compound	system	functional	remark	bond length Cl-Ru (to the surface) [Å]	height above the adsorbate-free surface's top heavy atom [Å]
clean (0001) surface of ruthenium	Cl atom (bonded to 3 Ru of the surface; one of 2 alike) of reacted GaCl3 (split into ClGa (on Ru) and 2 × Cl (on Ru)), adsorbed at a surface density of 0.99 × 10¹⁴ per cm²	r2SCAN+rVV10	other products may be lower	2.47	1.9